formula	symmetry	case	functional	remark	result	experiment
BiSbAs2	R3m	-	r²SCAN+D3(BJ)	-	volume 28.0 Å^3/atom	-
Cr2Ir	Cmcm	-	DFT (PBEsol)	-	softest optical mode frequency at q = 0 (negative if unstable) 104.8 cm-1	-
NaLi2Sb	R3m	-	DFT (PBEsol)	-	mass per unit volume 2.692 g/cm^3; average distance from each atom to its closest neighbor 2.784 angstrom; a-axis length 4.703 angstrom; c lattice constant 15.33 angstrom; Sb-site bond length averaged over the 10 nearest neighbours 2.994 angstrom	-
MgAuAs	P63mc	-	PET-OMAD-S (machine-learned potential)	-	softest optical mode frequency at q = 0 (negative if unstable) 47.01 cm-1	-
Cu2AuZn3	P4/mmm	-	hybrid DFT (HSE06)	-	softest optical mode frequency at q = 0 (negative if unstable) 69.85 cm-1	-
ZnO	R3m	-	vdW-DF2	-	calculated bandgap energy 0.91 eV	ZnO (phase not stated): band gap = 3.2 eV (near room temperature)
Ca2BiNbO6	R-3	-	DFT (r2SCAN)	-	average high-frequency dielectric constant 5.390; static refractive index n(0) averaged over directions 2.322; optical birefringence (extraordinary minus ordinary) -0.017	-
NaB2NbO6	R-3	-	MACE-MPA-0 (machine-learned potential)	-	E_f -2.59 eV per atom	-
Mo2Cr3Fe	R-3m	uniaxial strain ∥ [11-20]: -3%	hybrid DFT (HSE06)	-	calculated bandgap energy 0.00 eV	-
CoPd5	P-62m	biaxially strained by +0.75% in the (10-10) plane	hybrid DFT (HSE06)	doubtful: the cells may be in different spin or electronic states, so their differences needn't come from the stated change	magnetic moment per atom 0.64 μB/atom	-
ordered MoOI0.5Br1.5	P1	-	r²SCAN+rVV10	-	volume 23.2 Å^3/atom	-
La2ScSbTe6	Cm	-	rVV10	-	volume 36.5 Å^3/atom	-
GaAl6As5Bi2	R3m	-	PET-MAD-S 1.6 (machine-learned potential)	-	E_f -0.36 eV per atom	-
ScNiBi	F-43m	at the lattice parameters of YNiBi	DFT (PBEsol)	-	average distance from each atom to its closest neighbor 2.767 angstrom; Sc-site bond length averaged over the 4 nearest neighbours 2.767 angstrom	-
ordered Ge0.75Si0.25	Pmma	-	rVV10	without LO-TO splitting	highest optical phonon frequency at Γ 377 cm-1	-
chalcopyrite ZnSiAs2	-	-	DFT (r2SCAN)	without LO-TO splitting	highest optical phonon frequency at Γ 396 cm-1	-